First-principles data

rev-vdW-DF2 predicts that PtPbCSn (space group P3m1) (at the lattice parameters of GePbCSn) has a mean distance to the nearest neighbour of 2.398 Å and a mean distance from the Pt site to its first shell of neighbours of 2.683 Å.